First-principles data

We ran HSE06 on a pair made of an interstitial H atom and a Ca atom occupying an Al lattice site in AlN (charge -1, spin 1/2, about Cs symmetry, nucleus: Ca with 4 N at 2.19 to 2.24 Å and 1 H at 2.27 Å, part of the defect, 2.27 Å from the atom with the most spin) (remark: this charge is never the stable one) and found that its ⁴³Ca nuclear quadrupole coupling constant is -0.88 MHz, its asymmetry parameter of the electric-field-gradient (EFG) tensor is 0.37, its spin density integrated over the atom's Voronoi cell is 0.000 electrons, its PAW-sphere s spin population of the atom is -0.001 electrons, its p-projected spin magnetization within the atom's PAW sphere is -0.001 electrons and its d contribution to the site's PAW-sphere spin magnetisation is 0.001 electrons.

When Mo(CH2CHCH2)4 adsorbed on the Mo(110) surface precovered with 11.4 × 10^14 H atoms/cm² (periodic surface cell of 1.75 square nanometres) is calculated with optB88-vdW//rev-vdW-DF2 (remark: the same calculation in rev-vdW-DF2 missed its lab check on clean surfaces), the adsorption energy (negative values indicate binding) is -1.29 eV and the change in adsorption energy relative to the clean surface (positive = weaker binding) is 0.87 eV.

When a perovskite SrZrO3 supercell of 8 formula units with 1 Zr replaced by Zn and 1 O removed (most stable configuration found, fully relaxed cell, P1 symmetry) is calculated with DD-PBE0 on r2SCAN+rVV10 geometries (remark: not checked against measurements), the calculated band gap E_g is 4.3 eV.

When an interstitial Ta atom in bixbyite Sc2O3 is calculated with HSE06 (remark: a lower state may be missing; spin-orbit coupling matters here, and is left out; less sure for a partly filled d or f shell; the host's gap may be too narrow; this method missed its lab check), the (2+/1+) thermodynamic transition level above the valence band edge is 3.95 eV, the (2+/1+) thermodynamic transition level below the conduction band edge is 1.76 eV, the (1+/0) thermodynamic transition level above the valence band edge is 4.31 eV, the (1+/0) thermodynamic transition level below the conduction band edge is 1.40 eV, the (0/1−) thermodynamic transition level above the valence band edge is 5.14 eV and the (0/1−) thermodynamic transition level below the conduction band edge is 0.57 eV.

When the reaction O-H* + ZnEt2 → O-ZnEt* + C2H6 (first ligand exchange) on hydroxylated α-Al2O3(0001) (5.1 terminal OH nm⁻², 5.1 bridging OH nm⁻²) (computational cell spanning 1.37 nm^2) is calculated with HSE06-D3(BJ)//r2SCAN+rVV10, the vacuum-aligned lowest empty level of the slab after reaction and purge of any gaseous product is -1.65 eV.

We ran r2SCAN+rVV10 on r2SCAN geometries on an extra Ni atom in amorphous TiSi2O6 (charge +1, Fermi level at mid-gap, mean over cells' lowest sites) (remark: not checked against measurements; a learned potential made the glass; the glass settled further in some cells) and found that its E_sol vs. bulk Ni is 0.56 eV and its solution energy relative to a free nickel atom is -4.29 eV.

When atomic Cl adsorbed on Si-terminated CoSi2(111) precovered with 4.0 (Cp) per nm² (periodic surface cell of 1.49 square nanometres) is calculated with rev-vdW-DF2 (remark: this method missed its lab check on clean surfaces; the surface itself rearranges; the layer rearranges into a lower form than its reference; the clean surface's cell may differ in width), the change in adsorption energy relative to the clean surface (positive = weaker binding) is -0.15 eV.

We ran r2SCAN ΔSCF on r2SCAN+rVV10 geometries on a Cl atom (bonded to Cl) of intact adsorbed Cl2 on HfO2(001) (monoclinic, hydroxylated, bridging OH at 7.6 nm⁻²) (surface coverage 0.95 nm⁻²) (remark: not checked against measurements) and found that its Cl 2p3/2 BE shift due to initial-state effects (reference: Cl attached to one Cl in an isolated Cl2 molecule) is -0.77 eV.

When the surface reaction SiH2OC(CH3)(CHC(CH3)(O))_ads → acac_ads + SiH2_ads on Pt(111) (acac: acetylacetonate) is calculated with r2SCAN+rVV10//rev-vdW-DF2 (remark: not checked against measurements), the reaction energy E_rxn, non-interacting separate adsorbates is 0.45 eV.

We ran r2SCAN on interstitial H near the interface of Al2SiO5 on GaN(0001) (3.9 Å into the GaN from interface 1, the Ga face, (0001), of GaN against Al2SiO5, bonded to 1 N at charge +1, bonded to 3 Ga at charge -1) (remark: one site in one model; a metastable level in HSE06; the H stays a proton, with its electrons on the stack's own atoms; its depth differs with its charge; the same calculation in HSE06 missed its lab check) and found that its thermodynamic charge transition level ε(0/-1) referenced to the GaN valence band maximum is 1.61 eV.

When an ordered monolayer of the silanetriol C18H40O3Si (O-H* + R-Si(OH)3 → O-Si(OH)2R* + H2O, R = octadecyl) on hydroxylated rutile SnO2(110), with 4.7 terminal OH and 4.7 bridging OH per nm² (molecular coverage 4.66 nm⁻², 2 per periodic cell) is calculated with BEEF-vdW on rev-vdW-DF2 geometries (remark: not checked against measurements; sensitive to the slab's thickness; the silanes aren't cross-linked), the monolayer formation energy per molecule from the uncoated substrate and the vapor (negative values favorable) is -0.95 eV.

When ScPtGa (Pnma) is calculated with RPBE (remark: not checked against measurements), the squared Drude plasma frequency (ħω_p)² along a is 27.0 eV², the (ħω_p,b)² is 18.6 eV² and the (ħω_p,c)² is 11.9 eV².

We ran G0W0@ωB97X-D3(BJ)//ωB97X-D3(BJ) on gaseous CHCl=CHCl (name: (Z)-1,2-dichloroethylene) (remark: not checked against measurements) and found that its binding energy of occupied level 10, counted from the highest, with levels of like energy grouped is 23.6 eV, its binding energy of occupied level 11, counted from the highest, with levels of like energy grouped is 26.2 eV and its binding energy of occupied level 12, counted from the highest, with levels of like energy grouped is 27.9 eV.

We ran r2SCAN on a pair made of a Si atom occupying a Ga lattice site and a Be atom occupying a Ga lattice site in GaAs (defect charge 0, Cs point symmetry) and found that its average Be–As bond length (4 bonds of the defect Be, 64-site supercell, single k-point) is 2.304 Å, its average Si–As bond length (4 bonds of the defect Si, 64-site supercell, single k-point) is 2.403 Å and its net spin magnetic moment is 0 μ_B.

When polar orthorhombic (Pca21) ZrO2 with Ca on 3.12% of the cation sites, compensating vacancies on 1.56% of the O sites and uncompensated vacancies on 3.12% of the O sites (stress-free, one quasi-random Zr31CaO61 cell, uniform polarization reversal with the polar and spacer layers swapping roles) is calculated with r2SCAN+rVV10 (remark: not checked against measurements; an electronic state is unsure), the ferroelectric switching barrier is 37.2 meV per formula unit, the energy of the switched state referenced to the as-built state, dopants staying on the same sites is 27.5 meV per formula unit and the switched charge density along c divided by two (P_s) is 50.3 μC cm⁻².

When an F atom (bonded to Zr of the surface) of reacted CF2 (split into CHFO (with OH from the slab, on Zr) and F (on Zr)) on hydroxylated monoclinic ZrO2(-111), with 4.5 bridging OH per nm² (coverage 0.75 per nm²) is calculated with HSE06 ΔSCF on r2SCAN+rVV10 geometries (remark: its lab check passed, but had no case like this; other products may be lower), the binding energy E_b of the fluorine 1s level with respect to the vacuum level of the surface without adsorbates (calibrated to one measured line) is 688.36 eV.